Calculated properties

At the HSE level, FeSe2O5 (space group #15) shows a largest sphere-integrated Fe moment magnitude of 3.51 μB.

At the r2SCAN+rVV10 level, Cs3AgPb2Br9 (space group #164) shows a 5p orbital population per Cs atom (occupied states) of 6.0, an occupied Cs 5p band center relative to the Fermi level of -7.79 eV, a 4d orbital population per Ag atom (occupied states) of 9.7, an occupied Ag 4d band center relative to the Fermi level of -3.27 eV, a 6s orbital population per Pb atom (occupied states) of 1.9 and an occupied Pb 6s band center relative to the Fermi level of -7.09 eV.

At the r²SCAN level, TiCu5Ga2 (space group P4/mmm) shows a B0 of 147 GPa.

According to r2SCAN+U, Tl2CuCdF6 (space group #139) has a mean atomic volume of 15 Å³/atom.

At the r2SCAN+rVV10 level, Rb6Pd3Br4Cl8 (space group #38) shows a shortest Pd–Cl distance of 2.32 angstrom, a shortest Pd–Br distance of 2.44 angstrom and a shortest Rb–Cl distance of 3.31 angstrom.

According to r²SCAN, Y4PdAl12 (space group #229) has an elastic modulus c11 of 173 GPa, an elastic modulus c12 of 45.1 GPa and an elastic modulus c44 of 69.1 GPa.

At the r2SCAN+rVV10 level, CsSbSe2 (space group P21/c) shows an elastic modulus c11 of 22.6 GPa, an elastic modulus c12 of 13.9 GPa, an elastic modulus c13 of 11.2 GPa, an elastic modulus c22 of 32.5 GPa, an elastic modulus c23 of 15.3 GPa and an elastic modulus c33 of 47.2 GPa.

At the r2SCAN+rVV10 level, C17H9F4N (space group P-1) shows a hole mass along the b-axis of 1.7 m_e.

At the r²SCAN level, Sr2ZnPtO6 (space group C2/m) shows a site-projected magnetic moment of Pt of 0.59 μB.

According to r²SCAN, La2Ir3PtAl4 (space group P-4m2) has a mean atomic volume of 19 Å³/atom.

According to r2SCAN+rVV10, Sr5InSe6 (space group C2/m) has a calculated electronic band gap of 0.3 eV.

According to r²SCAN, CuAlTiS4 (space group #74) has a shear modulus of elasticity of 43.8 GPa, an elastic modulus of 114 GPa, a Poisson coefficient of 0.30, a volumetric mass density of 3.58 g/cm^3, an inverse volume compressibility of 97.3 GPa and a universal anisotropy of 0.47.

According to r2SCAN+rVV10, Rb3SnBr6 (space group #148) has an elastic modulus c15 of -0.2 GPa.

At the r2SCAN+U level, CaTi2O4-type MgCr2O4 shows a Bader partial charge averaged over Mg sites of 1.77 e, a Bader partial charge averaged over Cr sites of 1.84 e and a Bader partial charge averaged over O sites of -1.36 e.

At the r²SCAN level, Mg2RuZn6 (space group #12) (remark: elastically unstable) shows an elastic modulus c44 of 1.1 GPa, an elastic modulus c55 of 45.2 GPa, an elastic modulus c66 of 37.2 GPa, an elastic modulus c15 of 1.6 GPa, an elastic modulus c25 of -0.8 GPa and an elastic modulus c35 of 17.2 GPa.

At the r²SCAN level, Mg3Cu (space group #62) shows a B0 of 52 GPa.

At the r²SCAN level, Y2(CN2)NBr (space group #65) shows a mean Bader basin volume V_Bader of Y of 13.9 Å^3, a mean Bader basin volume V_Bader of C of 6.0 Å^3, a mean Bader basin volume V_Bader of N of 15.9 Å^3 and a mean Bader basin volume V_Bader of Br of 31.2 Å^3.

According to r2SCAN+rVV10, CsTb2Ag3Se5 (space group #63) has a formation energy per atom of -1.3 eV per atom.

According to r²SCAN, Ti2CBi (space group #194) has an ε2 at 3 eV excluding the intraband (Drude) term of 14 and an ε2 at 5 eV excluding the intraband (Drude) term of 14.

At the r²SCAN level, Sc2MgAu4Al (space group #166) shows a density of states at the Fermi energy including spin-orbit interaction of 0.40 per eV per atom.

At the r²SCAN level, YCd4O(BO3)3 (space group #8) shows a Bader partial charge averaged over Y sites of 2.28 e, a Bader partial charge averaged over Cd sites of 1.37 e, a Bader partial charge averaged over B sites of 2.40 e and a Bader partial charge averaged over O sites of -1.50 e.

According to r2SCAN+rVV10, Na2Pb3HfSe6 (space group C2/m) has a mean atomic volume of 26 Å³/atom.

At the r2SCAN+rVV10 level, C7H17NaO10 (space group P21) shows a conduction-band mass along the layers of 6.0 m_e, a DOS effective mass md* of the conduction band of 10 m_e, a CB effective density of states at 300 K of 8e+20 per cm³, a spacing of the two lowest CBs of 0.06 eV, a hole eff. mass of 30 m_e and an in-plane hole effective mass of 33 m_e.

At the r²SCAN level, Y2Rh3GaSi4 (space group #115) shows a CIE L* of 71, an a* value of 5, a CIE b* of -1 and a metric chroma C*ab of 5.